First-principles data

| Crystal | Symmetry | System | Method | Remark | Result | measured |
|---|---|---|---|---|---|---|
| rhombohedral Th2Zn17 | No. 166 | - | r2SCAN | - | shear modulus 67 GPa; Young's modulus 166 GPa | - |
| cubic barium sulfide | No. 221 | - | r2SCAN+rVV10 | - | shear modulus 27 GPa; Young's modulus 69 GPa | - |
| orthorhombic Ti4SiC2 (023) | No. 63 | - | r2SCAN+rVV10 | - | vacuum work function 3.8 eV | - |
| monoclinic Bi3AsTe6 | No. 11 | - | r2SCAN+rVV10 | - | magnetization M 0.0 μ_B/atom | - |
| Tm2Pd3In | P-3m1 | (11-20) surface | r2SCAN | on (11−20), S next to Tm, H to Pd and Tm | r2SCAN H2S* dissociation barrier 0.06 eV; E_TS(H2S dissociation, r²SCAN) -0.721 eV | - |
| AgReO4 | I41/a | - | r2SCAN+rVV10 | - | mass per unit volume 7.36 g cm⁻³; signed distance to the hull of all other phases (positive above) -151 meV atom⁻¹; cohesive energy E_c 5.19 eV/atom | density 6.933 g/cm³ |
| tetragonal Ca5PbGe2 | No. 140 | - | r2SCAN+rVV10 | - | mass per unit volume 4.00 g cm⁻³; cohesive energy E_c 3.56 eV/atom; N(E_F) 0.114 per eV per atom | - |
| Rb4OI2 | I4/mmm | - | r2SCAN | - | mass per unit volume 3.60 g cm⁻³; signed distance to the hull of all other phases (positive above) -6 meV atom⁻¹; cohesive energy E_c 2.67 eV/atom | - |